Simulation summary

| formula | space group | system | method | remark | result |
|---|---|---|---|---|---|
| YInAlN<sub>3</sub> | No. 156 | - | LDA | - | reciprocal of the direction-averaged inverse hole effective mass 0.681 mₑ |
| FeCoAgPb | No. 216 | under 12 GPa | GGA-PBEsol | doubtful | DOS near E<sub>F</sub> (about ±0.2 eV) 0.479 states/eV per atom; spin polarisation near the Fermi level -16.73 % |
| BaCaHf<sub>2</sub>O<sub>6</sub> | No. 123 | - | GGA-PBEsol | - | ΔH<sub>f</sub> -3.42 eV atom⁻¹ |
| scandium aluminate | No. 12 | +1.5% biaxial strain parallel to (001) | LDA | - | calculated min. direct gap 4.208 eV |
| LaBiFe<sub>2</sub>O<sub>6</sub> | No. 146 | +0.8% biaxial strain parallel to (0001) | r²SCAN | - | unit-cell edge length a 5.650 Å; lattice parameter c 13.61 Å; volumetric mass density 7.359 g/cm^3; mean NN distance 2.058 Å; shortest center-to-vertex distance in the Bi coordination polyhedron 2.327 Å; maximum first-shell bond length around bismuth 2.442 Å |
| SnGeN<sub>2</sub> | No. 46 | -0.75% biaxial strain parallel to (001) | vdW-DF-C09 | - | reciprocal of the direction-averaged inverse hole effective mass 0.537 mₑ; strain-induced change in total energy 1.164 meV/atom; avg. in-plane stress (+ = tension) -1.803 GPa |
| In3GaSe2S2 | P3m1 | at 6 GPa | PBE+D3(BJ) | - | atomic volume 23.2 Å³/atom |
| BaSrRu<sub>2</sub>O<sub>6</sub> | No. 123 | -1% biaxial strain parallel to (100) | GGA-PBEsol | doubtful | magnetization M 0.32 μB per atom |